We ran DFT-HSE06 on Ca6Se3TeS2 in C2/m (remark: without LO-TO splitting) and found that its top zone-centre optical mode is 250 cm⁻¹.

When ZnAg2SiS4 in Pmn2_1 ((001) biaxial strain, ε_∥ = +2%, ε_⊥ = 0) is calculated with B1WC, the computed smallest direct gap is 2.341 eV. As measured, unstrained ZnAg2SiS4 (monoclinic, Pc) has a band gap of 3.28 eV (direct).

We ran r2SCAN+D3(BJ) on TeAsCl in P6_3mc (+2.4% strain along the [1-100] axis, no transverse cell relaxation) and found that its computed smallest direct gap is 1.236 eV.

We ran HSE06+D3 on W2S3Te in Pm and found that its computed energy band gap is 1.5 eV.

We ran DFT (LDA) on GaCuC4N4 in P-43m (uniaxial strain ε = +1.5% along [111]) and found that its average electronic part of the relative permittivity is 2.839, its directionally averaged long-wavelength refractive index is 1.685 and its optical anisotropy Δn (n_e − n_o) is 0.015.

We ran DFT-PBEsol on Sr2SiGeO6 in P2_1 and found that its cell volume per atom is 14 Å^3/atom.

We ran r2SCAN+SOC on Pd2Nb in Immm (at 4 GPa) and found that its cell volume per atom is 15 Å^3/atom.

We ran DFT (LDA) on FeBi3O in Pm-3m (remark: not the ground state; doubtful) and found that its magnetic moment is 0.5 μB/atom.

We ran DFT-r2SCAN on Bi2Sn2STe4 in R3m (remark: doubtful: it includes the strain energy of another functional's geometry) and found that its ΔH_f is -0.3 eV/atom.

When Hf2MoAl3 in R-3m is calculated with DFT-HSE06 (remark: doubtful: it includes the strain energy of another functional's geometry), the ΔH_f is -0.5 eV/atom.

When CuYTe2 in P-3m1 is calculated with PET-MAD-S 1.6 (machine-learned potential), the lowest q = 0 optical phonon frequency ν_opt (minus sign if imaginary) is -55.77 cm⁻¹.

When Ba2CaTe3 in P-3m1 is calculated with r2SCAN0, the computed smallest direct gap is 3.779 eV.

We ran DFT-HSE06 on FeMoV2 in Fm-3m and found that its Poisson's ratio (Voigt–Reuss–Hill average) is 0.282, its longitudinal sound velocity v_l (polycrystalline) is 7.103 km/s, its transverse acoustic velocity v_T in polycrystalline form is 3.914 km/s and its θ_D from elastic constants is 556.5 K.

We ran DFT-r2SCAN on Nb3Ta2C2N3 in P-6m2 (lattice parameters set to Ta2Mo3C2N3 values) and found that its average nearest-neighbour interatomic distance is 2.190 angstrom and its average nearest-neighbor distance at the 6-coordinate Nb site is 2.210 angstrom.

When BiIr2Ti2Sb in P-4m2 (lattice parameters set to Hf2Ir2BiSb values) is calculated with rSCAN, the computed smallest direct gap is 0.979 eV.

We ran DFT-r2SCAN on tribarium silicate (Ba3SiO5) in P-43m and found that its computed smallest direct gap is 3.443 eV.

We ran DFT-HSE06 on SrHOI in P6_3mc (at 3 GPa) and found that its computed smallest direct gap is 4.912 eV.

We ran MACE-MPA-0 (machine-learned potential) on Zn4Hg2SeTe5 in P3m1 and found that its cell volume per atom is 31 Å^3/atom.

We ran DFT-r2SCAN on In5P4Sb in R3m and found that its lowest q = 0 optical phonon frequency ν_opt (minus sign if imaginary) is 30.46 cm⁻¹ and its 300 K lattice thermal conductivity (LTC) transverse to the c axis is 18.52 W/m·K.

We ran optB88-vdW on TlKTeSe4 in Cm (remark: doubtful: it includes the strain energy of another functional's geometry) and found that its ΔH_f is -0.4 eV/atom.

When NiPdAg4 in Pmmm is calculated with DFT-PBEsol, the θ_D from elastic constants is 272.4 K.

We ran DFT-r2SCAN on GaNaSTe in Cc (remark: without LO-TO splitting) and found that its top zone-centre optical mode is 358 cm⁻¹.

When CuPtTi4 in P4/mmm is calculated with EAM (force field), the isotropic shear modulus μ (Hill approximation) is 31.43 GPa, the Young's modulus (Voigt–Reuss–Hill average) is 86.89 GPa, the C11 is 130.3 GPa, the C12 is 112.1 GPa, the C13 is 125.0 GPa and the C33 is 144.8 GPa.

When Al2PtRu in P4/mmm is calculated with optPBE-vdW, the lowest q = 0 optical phonon frequency ν_opt (minus sign if imaginary) is 118.5 cm⁻¹.